crystal  space group  theory  atomic volume [A^3/atom]
CuIr$_2$O$_5$  C2/c  r²SCAN  10.8
AlAsBeTe  Pmn2$_1$  r2SCAN+rVV10  22.6
Ge$_2$N$_4$Zr  P$\bar{3}$m1  r²SCAN  12.2
Ni$_2$Pd$_4$Y  Cmmm  PBEsol  14.7